[rSCAN] cubic GaMo4S8 (remark: doubtful: the cells may differ in a second way, such as a distortion that only some of them made, so their differences needn't come from the stated change): density of states within about 0.4 eV of the Fermi energy = 0.425 states/eV per atom
[r²SCAN] AlMn2Si in I4/mmm: density of states within about 0.2 eV of the Fermi energy = 0.420 states/eV per atom, average electron speed at the Fermi level = 4.875 10⁵ m/s, spin polarization P close to the Fermi level = -33.12 %, maximum local spin moment = 2.533 μB